Relaxed structures from a DFT study of the gas-phase abstraction Rh(EtCp)(chd) + F → Rh(cyclo[CH2CHCHCHCHCH])(EtCp) + HF; chd: 1,3-cyclohexadiene

They can include metastable forms and fragments. Learned potentials proposed many of the starting structures.

The products' complex (13 C, 1 F, 17 H and 1 Rh atoms, doublet), relaxed in ωB97X-D3(BJ):
32
pbc="F F F"
Rh -0.217 0.433 0.537
C 1.696 0.154 -2.711
H 1.947 -0.451 -1.825
H 2.066 -0.375 -3.603
H 2.247 1.105 -2.636
C 0.188 0.38 -2.797
H -0.047 0.97 -3.702
H -0.331 -0.583 -2.916
C -0.394 1.095 -1.607
C 0.19 2.174 -0.884
H 1.18 2.595 -1.051
C -0.73 2.582 0.133
H -0.57 3.384 0.853
C -1.918 1.806 0
H -2.814 1.894 0.614
C -1.707 0.863 -1.049
H -2.439 0.155 -1.436
C -0.222 -0.258 3.07
H -0.673 0.372 3.843
C 0.924 0.288 2.329
H 1.445 1.16 2.728
C 1.512 -0.489 1.296
H 2.459 -0.194 0.835
C 0.683 -1.524 0.764
H 1.062 -2.061 -0.112
H -1.082 -1.523 -0.71
C -0.158 -2.357 1.723
H -0.97 -2.855 1.172
H 0.446 -3.174 2.17
C -0.733 -1.484 2.808
H -1.576 -1.86 3.398
F -1.464 -2.22 -1.232

The reactants' complex (13 C, 1 F, 17 H and 1 Rh atoms, doublet), relaxed in ωB97X-D3(BJ):
32
pbc="F F F"
Rh -0.236 0.372 0.079
C 0.866 -0.011 -3.476
H 1.66 0.75 -3.559
H 1.127 -0.713 -2.671
H 0.842 -0.564 -4.428
C -0.494 0.624 -3.192
H -1.27 -0.157 -3.177
H -0.768 1.326 -4
C -0.558 1.367 -1.885
C -1.746 1.571 -1.107
H -2.736 1.192 -1.36
C -1.387 2.256 0.081
H -2.059 2.541 0.889
C 0.029 2.517 0.025
H 0.606 3.053 0.779
C 0.527 2.022 -1.216
H 1.559 2.071 -1.558
C -1.096 -0.804 2.743
H -2.022 -0.455 3.21
C -0.146 0.209 2.245
H -0.279 1.233 2.605
C 1.085 -0.18 1.707
H 1.895 0.557 1.682
C 1.524 -1.628 1.769
H 2.117 -1.881 0.878
H 2.209 -1.695 2.636
C 0.381 -2.648 1.927
H 0.749 -3.548 2.447
H 0.053 -2.968 0.925
C -0.834 -2.115 2.631
H -1.561 -2.843 3.009
F -0.038 -1.449 -0.638
